DFT results

With PET-MAD-S 1.6 (machine-learned potential), we obtain for Cd4S2SeTe [P-4m2, No. 115] (remark: without LO-TO splitting) a highest optical phonon frequency at Γ of 265 1/cm. With r²SCAN, we obtain for Sr2ScNbO6 [C2/m, No. 12] (shear strain of +2.4% between the [001] and [010] directions) (remark: without LO-TO splitting) a highest optical phonon frequency at Γ of 819 1/cm. With PET-MAD-S 1.6 (machine-learned potential), we obtain for iridium dioxide [P42/mnm, No. 136] (remark: without LO-TO splitting) a highest optical phonon frequency at Γ of 761 1/cm. When it is measured, the highest zone-centre phonon is 752 cm⁻¹ (rutile, A1g, highest of Raman-active modes only, Raman scattering). Calculations on Ta2Ru2PtCo3 [C2/m] with PBEsol (remark: without LO-TO splitting) yield a highest optical phonon frequency at Γ of 278 1/cm. Calculations on MgAgAl4 [C2/m, No. 12] (under biaxial strain of +2.4% in the (001) plane, other dimensions fixed) with EAM (force field) (remark: without LO-TO splitting) yield a highest optical phonon frequency at Γ of 300 1/cm. Calculations on Pb2CdS3 [Immm] with PBEsol (remark: without LO-TO splitting) yield a highest optical phonon frequency at Γ of 235 1/cm. Calculations on B3N2P [I-4m2] with vdW-DF3-opt1 (remark: without LO-TO splitting) yield a highest optical phonon frequency at Γ of 1028 1/cm. With r²SCAN, we obtain for tetragonal hafnium dioxide (remark: without LO-TO splitting) a highest optical phonon frequency at Γ of 688 1/cm. Measurements on HfO2 (monoclinic, P21/c) find a highest zone-centre phonon of 774 cm⁻¹ (highest Raman-active mode, Raman spectroscopy). With r²SCAN, we obtain for AgLiSn2Br6 [R3, No. 146] (keeping the NaLiSn2Br6 lattice) (remark: without LO-TO splitting) a highest optical phonon frequency at Γ of 209 1/cm. With r²SCAN, we obtain for YScGa2N4 [P4/mmm, No. 123] (remark: without LO-TO splitting) a highest optical phonon frequency at Γ of 632 1/cm. With HSE06, we obtain for Hf2N2Se [P63/mmc] (+1.5% biaxial strain in the (0001) plane, other dimensions held) (remark: without LO-TO splitting) a highest optical phonon frequency at Γ of 662 1/cm. With r²SCAN, we obtain for FeCo2Al4 [I4/mmm, No. 139] (remark: doubtful; without LO-TO splitting) a highest optical phonon frequency at Γ of 416 1/cm. Calculations on KCsMg2P2 [P4mm] with r²SCAN (remark: without LO-TO splitting) yield a highest optical phonon frequency at Γ of 344 1/cm. With PET-MAD-S 1.6 (machine-learned potential), we obtain for LaAuSn [P63mc, No. 186] (remark: without LO-TO splitting) a highest optical phonon frequency at Γ of 147 1/cm. Calculations on magnesium ditantalate [C2/m, No. 12] with r²SCAN (remark: without LO-TO splitting) yield a highest optical phonon frequency at Γ of 872 1/cm. Calculations on Sr2Cu2In [Immm, No. 71] with r²SCAN (remark: without LO-TO splitting) yield a highest optical phonon frequency at Γ of 135 1/cm.